Computed values

| Formula | Space group | Case | Theory | Remark | Result |
|---|---|---|---|---|---|
| La2FeScO6 | R-3, rhombohedral | - | DFT (r2SCAN) | - | magnetic moment 0.50 μB per atom |
| RuNi2Si6 | P-3m1, trigonal | +3% shear, axes [11-20] and [1-100] | PET-OMat-S (machine-learned potential) | - | energy relative to the unstrained cell 1.116 meV/atom; shear stress 0.847 GPa |
| TiMg | P4/mmm | - | r2SCAN+rVV10 | doubtful: it includes the strain energy of another functional's geometry | formation energy 0.17 eV per atom |
| BaAl4 | I4/mmm, tetragonal | - | DFT (r2SCAN) | - | density of states within about 0.2 eV of the Fermi level 0.255 states/eV per atom |
| CuPt-ordered In0.5Ga0.5Sb | R3m, rhombohedral | - | DFT (PBEsol) | - | lowest optical phonon at the zone centre (negative if imaginary) 34.95 cm⁻¹ |
| IrPt | R-3m | +1.5% biaxial strain in the (10-10) plane | DFT (PBEsol) | - | density of states within about 0.2 eV of the Fermi level 1.388 states/eV per atom; mean Fermi velocity 4.641 10⁵ m/s; energy relative to the unstrained cell 10.79 meV/atom; mean in-plane stress, positive in tension 7.567 GPa |
| In3GaSe3S | - | isolated sheet, strained -2.4% along both in-plane axes | DFT (PBEsol) | - | computed smallest direct gap 1.989 eV |
| ordered Ga0.5Al0.5Sb | P-4m2, tetragonal | - | DFT (PBEsol) | without LO-TO splitting | highest zone-center phonon 325 cm⁻¹ |